Computed values

At the r2SCAN meta-GGA level, the (01-12) surface plane of rhombohedral BiAlO₃ in R3c shows a surface energy σ of 0.88 J m⁻².
According to Eliashberg theory (on r²SCAN's linear response, with PBEsol's spin-orbit correction), LuPdAl in P-62m has a Sommerfeld constant from r2SCAN with any spin-orbit coupling correction included of 5.81 mJ/(mol K²), an anisotropic Eliashberg Tc (r2SCAN, with any spin-orbit correction) of 0.6 K, an electron-phonon mass enhancement parameter λ of 0.46, a superconducting transition temperature from isotropic Eliashberg theory of 0.5 K, a λL (clean limit) of 51 nm and a ξ0 (clean limit, r2SCAN + any SOC correction) of 1039 nm.
At the GGA-PBEsol level, TiV2C3 in P-3m1 shows a ρ(300 K) for 8 nm × 8 nm wire of 49.3 uOhm cm.
At the r2SCAN meta-GGA level, the (131) surface plane of orthorhombic La₂CoO₄ shows a surface energy σ of 1.04 J m⁻².